Calculated properties

Q: What does the RPA on the volume (on PBEsol's orbitals) give for Na2Mg(SO3)2·2H2O (space group P-1)?
A: The volume by the RPA is 11.48 Å³ per atom.

Q: What does r2SCAN give for TaMg2O4 (space group Pnnm)?
A: The volume is 10.8 Å³ per atom.

Task: estimate the r2SCAN+rVV10 result for MnCu4C2S2 (space group P1).
Answer: largest atomic moment 4.11 μB, magnetisation 0.00 T, size of the spin polarisation at Fermi level 3 % and lead of parallel spins over the best other order -192 meV per magnetic atom

Task: estimate the r2SCAN result for Ta2VC2 (space group R-3m).
Answer: bulk modulus 271 GPa

Task: estimate the r2SCAN result for Nb2Ti3Sb (space group Ama2) (remark: the magnetic order is undecided).
Answer: largest atomic moment 0.66 μB, magnetisation 0.17 T, size of the spin polarisation at Fermi level 23 % and lead of parallel spins over the best other order 2 meV per magnetic atom

Task: estimate the r2SCAN+rVV10 result for GeTe (space group R-3m).
Answer: density 5.84 g/cm³, cohesive energy 3.35 eV/atom and states at Fermi level 0.034 per eV per atom
When GeTe (R3m) is measured, the density is 6.14 g/cm³ and the cohesive energy is 3.05 eV per atom (heats of formation).

Q: What does r2SCAN give for SrP3(001) surface (space group C2/m)?
A: The ionization potential is 2.30 eV.

Task: estimate the r2SCAN result for ScSb3S6 (space group Cmc21).
Answer: energy of formation -0.77 eV per atom

Task: estimate the r2SCAN result for SnGe5Si (space group C2).
Answer: energy of formation 0.03 eV per atom

Task: estimate the HSE06 result for PbSnS3 (space group Pnma).
Answer: computed least direct gap 1.64 eV
Measurements on it find a band gap of 1.05 eV (orthorhombic).

Q: What does r2SCAN give for Ti4ON4 (space group Cm)?
A: The net moment is 0.00 μB per atom.

Q: What does r2SCAN give for the (213) surface of Mn2RhPt (space group I4/mmm)?
A: The work function is 4.36 eV.

Q: What does r2SCAN+rVV10 give for Nb2ZrO7 (space group P21/c)?
A: The volume is 11.8 Å³ per atom.

Task: estimate the r2SCAN+U+rVV10 result for CuSiO3 (space group Pbca).
Answer: density 4.35 g/cm³ and energy above competing phases 41 meV/atom

Q: What does r2SCAN+rVV10 give for Ta2SiO7 (space group P21)?
A: The volume is 12.3 Å³ per atom.

Q: What does r2SCAN give for Ni4ScS2 (space group P42/mnm)?
A: The net moment is 0.00 μB per atom.